First-principles data

formula & symmetry & case & functional & remark & result \\
\hline
VCsCl6(010) slab & C2/m & t_film = 6.9 Å & HSE & - & computed lowest direct band-gap energy E_dir 2.131 eV \\
Ni2PtCo(100) slab & I-4m2 & t_film = 3.6 Å & HISS & - & computed bandgap energy 0.00 eV \\
Al2CoFe & P4/mmm & with +2.25% equibiaxial strain applied parallel to (001) & GGA-PBEsol & - & density of states N(E) averaged over approximately EF ± 0.4 eV 0.809 states/eV per atom; spin polarisation near the Fermi level -38.64 %; maximum spin magnetic moment on a single atom 0.574 μB \\
In2GeTe6 & C2/c & - & SevenNet-0 (machine-learned potential) & - & mean atomic volume 43.0 Å³/atom \\
kesterite-type SnZnCu2S4 & - & Pt at the Zn position, 1-in-4 replacement & GGA-PBEsol & doubtful: the moment doesn't fit the electron count, so bands are partly filled on this k-mesh & computed energy of the lowest unoccupied state relative to the highest occupied state 0.000 eV \\
K4MnBr6 & R-3c & neutral Mn-on-Br antisite, 44-atom cell & r2SCAN+rVV10 & - & total magnetic moment per cell 24 μB; maximum spin magnetic moment on a single atom 4.624 μB \\
La4CSe3 & P2/c & (110) surface, 10.7 Å film & MS-PBEl & - & work function Φ 2.23 eV \\
ZnCo2Y3(110) slab & P4/mmm & t_film = 4.7 Å & GGA-PBEsol & - & density of states N(E) averaged over approximately EF ± 0.2 eV 1.192 states/eV per atom; spin polarisation near the Fermi level -24.63 %; maximum spin magnetic moment on a single atom 0.434 μB \\